Calculated properties

| Crystal | Space group | System | Method | Remark | Result |
|---|---|---|---|---|---|
| anatase TiO$_2$ | I4$_1$/amd | N incorporated on the O sublattice | DD-RSH-CAM | - | nearest-neighbour N–O distance, charge state +5 1.22 Å; off-center distance of the N dopant, charge state +5 1.19 Å; nearest-neighbour N–O distance, charge state +2 1.35 Å; off-center distance of the N dopant, charge state +2 0.50 Å; nearest-neighbour N–Ti distance, charge state -1 1.88 Å; off-center distance of the N dopant, charge state -1 0.01 Å |
| cubic SrTiO$_3$ | - | N interstitial | DD-RSH-CAM | this charge state isn't settled | nearest-neighbour N–O distance, charge state +3 1.23 Å; nearest-neighbour N–O distance, charge state +2 1.33 Å; nearest-neighbour N–O distance, charge state 0 1.30 Å; nearest-neighbour N–O distance, charge state -1 1.41 Å |
| cubic Y$_2$O$_3$ | Ia$\bar{3}$ | N incorporated on the O sublattice | DD-RSH-CAM | - | nearest-neighbour N–O distance, charge state +3 1.24 Å; off-center distance of the N dopant, charge state +3 1.15 Å; nearest-neighbour N–O distance, charge state +2 1.38 Å; off-center distance of the N dopant, charge state +2 0.96 Å; nearest-neighbour N–Y distance, charge state 0 2.30 Å; off-center distance of the N dopant, charge state 0 0.10 Å |